Task: estimate the r²SCAN result for Sn on Zn's site near the interface of amorphous Al2O3 on amorphous InGaZn4O7 (1.4 Å into the amorphous InGaZn4O7 from interface 2, at a site bonded to 4 O) (remark: one site in one model; the glass itself may hold the carrier; includes a wider rearrangement of the stack; not converged with the cell's size; the same calculation in HSE06 missed its lab check).
Answer: trap energy ET − EV for the +2/0 transition, with respect to the a-InGaZn₄O₇ valence band 1.22 eV

Q: What does r²SCAN give for Y substituting for Hf near the a-HfO₂/a-InGaZn₄O₇ interface (0.7 Å into the amorphous HfO2 from interface 1, at a site bonded to 5 O) (remark: one site in one model; a metastable level in HSE06; involves a charge at which the stack's own anions bond to each other; the same calculation in HSE06 missed its lab check)?
A: The trap energy ET − EV for the +1/0 transition, with respect to the a-InGaZn₄O₇ valence band is 0.61 eV.